According to HISS, a rutile-type molybdenum dioxide(1 1 0) slab (13.9 Å thick layer) has a DOS near E_F (about ±0.2 eV) of 0.320 states/eV per atom. At the HSE level, a NiPd₂Te₆(101̄0) slab (P3̄1m) (6.0 Å thick layer) shows a computed energy gap of 0.00 eV. At the GGA-PBEsol level, a neutral B vacancy (site 1 of 3) in VW3Cr2B4 (C2) (30-atom cell) (remark: doubtful: it relaxed to a cell whose proportions differ from the given one's by over 8%) shows a DOS near E_F (about ±0.4 eV) of 0.550 states/eV per atom. At the GGA-PBEsol level, Pb at the Ga position (Pb_Ga) (site 2 of 3) in Ba₂Ga₄PdPt₃ (C222) (1 out of 12) shows a substitution energy E_sub of 0.81 eV. At the r²SCAN level, CGe₆Si (R3m) shows a DOS near E_F (about ±0.2 eV) of 0.059 states/eV per atom. According to LDA, Cd at the In position (Cd_In) (12-fold site) in AgIn₅Y (P4/mmm) (1 out of 20) (remark: doubtful: it includes the strain energy of another functional's geometry) has a substitution energy E_sub of -0.09 eV. At the r²SCAN level, a neutral Ti interstitial in LaTi2Ir2 (I4/mmm) (25-atom cell) shows a maximum host-atom displacement Δr_max of 0.464 Å. According to r2SCAN+SOC, Ag8Ge (I4/mmm) has a DOS near E_F (about ±0.2 eV) of 0.242 states/eV per atom. According to r²SCAN, Hf₂Pd₁₂ScTi (I4/mmm) has a DOS near E_F (about ±0.4 eV) of 0.149 states/eV per atom and a ΔE_mix vs. P4/mmm ScHfPd₆ and P4/mmm TiHfPd₆ of -11.91 meV/atom. At the OFR2 level, Ta at the Zr position (Ta_Zr) (site 1 of 2) in ordered ZrPtSe₃.₅Te₀.₅ (P3m1) (1 out of 6) (remark: doubtful: it includes the strain energy of another functional's geometry) shows a substitution energy E_sub of 2.21 eV. According to vdW-DF, BaCaFeO₆Sr (I4̄) (remark: doubtful: it includes the strain energy of another functional's geometry) has a ΔE_mix vs. I4/m Ba₂SrFeO₆ and I4/m Ca₂SrFeO₆ of 17.02 meV/atom. At the PET-OMat-S (machine-learned potential) level, a neutral native Au interstitial (Auᵢ) in AlAuHf (P6₃/mmc) (36-atom cell, chemical potentials of the pure elements) (remark: doubtful: the cell's symmetry or starting geometry may have kept it from a lower structure) shows a defect formation energy of 3.11 eV. At the r²SCAN level, a neutral native Se interstitial (Seᵢ) in PS₃Se₄Y₈ (R3̄m) (32-atom cell, chemical potentials of the pure elements) shows a defect formation energy of 2.59 eV. According to GGA-PBEsol, the (1 1 1) facet of Tl₂PtCl₆ (thallium hexachloroplatinate) (Fm3̄m) (16.8 Å thick layer) has an ionization potential of 6.67 eV. According to optB88-vdW, SrPdRuGe2 (I-4m2) has a computed energy gap of 0.00 eV. According to HISS, a CrV₃W(1 1 0) slab (C2/m) (8.7 Å thick layer) (remark: doubtful: it includes the strain energy of another functional's geometry) has a γ_surf of 3.26 J m⁻². At the GGA-PBEsol level, Sb at the Zn position (Sb_Zn) (12-fold site) in NZn₃Zr₃ (Fd3̄m) (1 out of 12) shows a DOS near E_F (about ±0.4 eV) of 0.620 states/eV per atom. According to r²SCAN, a MgPt₂Si₂(0 1 0) slab (C2/m) (10.3 Å thick layer) has a γ_surf of 2.07 J m⁻². At the HSE level, Se at the Ag position (Se_Ag) in orthorhombic AgCNS (1 out of 8) (remark: doubtful: it includes the strain energy of another functional's geometry) shows a substitution energy E_sub of 2.29 eV. At the optPBE-vdW level, a L12 Rh₃Ta(1 1 1) slab (6.7 Å thick layer) shows a DOS near E_F (about ±0.2 eV) of 1.020 states/eV per atom. At the r2SCAN+D3(BJ) level, Cl₄Hf₂STe₃ (Cm) shows a volume per atom of 27.0 Å³ per atom. At the GGA-PBEsol level, a Mn₂NbZr(1 1 0) slab (Fm3̄m) (6.5 Å thick layer) shows a magnetic moment per atom of 0.63 Bohr magnetons per atom. According to GGA-PBEsol, Sb at the Pd position (Sb_Pd) in H₄PdRb₂ (P4₂/mnm) (1 out of 8) has a total magnetic moment per cell of 1 Bohr magnetons and a maximum spin magnetic moment on a single atom of 0.077 Bohr magnetons. According to r²SCAN, a neutral N vacancy (V_N) in NSi₃Zr₅ (P3̄1m) (cell size N_atoms = 54) has an average outward displacement of the defect's nearest neighbors of 0.074 Å and a maximum host-atom displacement Δr_max of 0.086 Å. According to PET-MAD-S 1.6 (machine-learned potential), Pd at the Rh position (Pd_Rh) in BRh₃Zr (Pm3̄m) (1 out of 24) has a substitution energy E_sub of 0.58 eV. At the HSE level, the (11-20) surface of Ru2PtNiAl4 (R-3m) (6.3 Å film) shows a computed energy gap of 0.00 eV. According to r²SCAN, Ag₁₀AlAu₂Sn₃ (P4mm) (intermediate pair) has a d_min(Au–Au) of 4.200 Å. At the r²SCAN level, a Br₃FeTl(0 1 0) slab (Pnma) (5.7 Å thick layer) shows a maximum spin magnetic moment on a single atom of 3.617 Bohr magnetons. According to LDA, Bi2SSe2 (R3m) has a m_e* of 0.17 m_e. At the LDA level, Ti substituting for V in V4W5 (I4/mmm) (25% Ti) shows a DOS near E_F (about ±0.4 eV) of 0.904 states/eV per atom. At the v2-sregTM level, As at the Se position (As_Se) (next to 1 Mo and 2 Ti) in a sheet of MoSe₄Ti (6.25% As doping) shows a work function φ of 5.60 eV. At the r²SCAN level, a (100) film of LaPdGe2Si (about 11 Å thick (on the ordered crystal's own axes), with Y for the outermost La) shows a DOS near E_F (about ±0.2 eV) of 0.285 states/eV per atom.